DFT results

Calculations on BiSrF5 (C2/c, no. 15) with PET-MAD-S 1.6+D3(BJ) (machine-learned potential) yield a volume of 14.2 Å³/atom.
Calculations on VTa2CN2 (Pm, no. 6) with HSE yield a volume of 10.7 Å³/atom.